When SbAsSe3 in Pnma is calculated with r2SCAN, the formation energy is -0.2 eV/atom.

We ran r2SCAN on Mn2Rh in I4/mmm and found that its shear modulus is 72 GPa and its Young's modulus is 184 GPa.